Formula  Symmetry  Theory  Volume [Å³ per atom]
SnPt2S6  P-3m1, no. 164  PBE+D3(BJ)  19.1